First-principles data

Formula	System	Method	Remark	Result
wz-ZnO(10-10) (bare, then O exchanged for 2 F, 0.7/nm²)	recoil ejection of Zn from the surface, kick along the outward normal to the Zn atom, which has 2 Zn-O and 2 Zn-F bonds to the surface and lies 1.36 Å below the highest atom, 1.34 nm² cell at 0 K, one trajectory after a recoil of 9.324 eV, the departing fragment being the kicked atoms with any ligands that hung on them, less any that have broken away	r2SCAN molecular dynamics	-	kinetic energy of the leaving fragment in the normal direction, t = 117.8 fs 1.71 eV; kinetic energy of the leaving fragment in the normal direction, t = 144.04 fs 0.82 eV
amorphous HfO2 with 6.7 OH per nm², then modified (added HF: 1.7 per nm²)	recoil ejection of HfF(OH) from the surface, 10.69 eV recoil of HfF(OH) as a whole along the outward surface normal, 4 Hf-O bonds to the surface, Hf 2.06 Å below the highest atom, 1.19 nm² cell, 0 K, single trajectory, departing fragment = kicked atoms plus any ligands still attached, minus any atoms that broke away	r2SCAN molecular dynamics	may be off, as the trajectory didn't conserve energy well; a learned potential made the glass	kinetic energy of the leaving fragment in the normal direction, t = 264.75 fs 0.74 eV; kinetic energy of the leaving fragment in the normal direction, t = 343.86 fs 0.38 eV